Computed values

HSE03 predicts that a neutral vacant rhodium site in Ag2 Mg3 Rh1 (space group P$\bar{3}$m1) (supercell of 48 atoms) has a density of states within about 0.4 eV of the Fermi energy of 0.284 states/eV per atom.

r²SCAN+rVV10 predicts that substitutional bismuth on the gold site in Ag1 Al1 Au2 Te4 (space group I$\bar{4}$2m) (on 1 of 8 sublattice sites) has a density of states within about 0.4 eV of the Fermi energy of 0.484 states/eV per atom.

DFT-LDA predicts that Pd5 Sn1 Y1 (space group P4/mmm) has a density of states within about 0.4 eV of the Fermi energy of 0.229 states/eV per atom.

r2SCAN meta-GGA gives Ga2 In2 Ir1 Sr1 (space group Pmma) a density of states within about 0.4 eV of the Fermi energy of 0.270 states/eV per atom.

HSE06 hybrid DFT predicts that substitutional platinum on the silver site in Ag1 Cu6 (space group R$\bar{3}$) (on 1 of 4 sublattice sites) has a density of states within about 0.4 eV of the Fermi energy of 0.243 states/eV per atom.

MS-PBEl gives Ti5C4O (space group R-3m) a density of states within about 0.4 eV of the Fermi energy of 0.359 states/eV per atom.

GGA-PBEsol gives a neutral nitrogen interstitial in Ge1 Ta2 (space group I4/mcm) (supercell of 24 atoms) a density of states within about 0.4 eV of the Fermi energy of 0.565 states/eV per atom.

GGA-PBEsol predicts that MgScAu2 (space group Fm-3m) has a density of states within about 0.4 eV of the Fermi energy of 0.517 states/eV per atom.

HSE06 hybrid DFT predicts that a neutral vacant yttrium site (16-fold site) in Pt1 Rh2 Y1 (space group C2/m) (supercell of 36 atoms) has a density of states within about 0.4 eV of the Fermi energy of 0.523 states/eV per atom.

AM05 predicts that Be3 Nb1 (space group R$\bar{3}$m) has a density of states within about 0.4 eV of the Fermi energy of 0.329 states/eV per atom.

optPBE-vdW predicts that a neutral vacant indium site (6-fold site) in Cu1 In4 Pd2 (space group R$\bar{3}$m) (supercell of 28 atoms) has a density of states within about 0.4 eV of the Fermi energy of 0.452 states/eV per atom.

GGA-PBEsol predicts that substitutional mercury on the zinc site (next to 2 Au, 6 Mg and 2 Zn) in Au2 Mg3 Zn4 (space group C2/m) (on 1 of 16 sublattice sites) has a density of states within about 0.4 eV of the Fermi energy of 0.301 states/eV per atom.

HSE06 hybrid DFT predicts that substitutional sulfur on the oxygen site in Al2 O1 Zr3 (space group P4$_{1}$32) (on 1 of 4 sublattice sites) has a density of states within about 0.4 eV of the Fermi energy of 0.338 states/eV per atom.

mBEEF predicts that O5 Ru2 (space group C2/c) has a density of states within about 0.4 eV of the Fermi energy of 0.615 states/eV per atom.

DFT-LDA predicts that Cu1 Mg1 Pd2 (space group C2/m) has a density of states within about 0.4 eV of the Fermi energy of 0.230 states/eV per atom.

SCAN gives Ba6 Ga1 Sb2 (space group P$\bar{6}$2m) a density of states within about 0.4 eV of the Fermi energy of 0.928 states/eV per atom.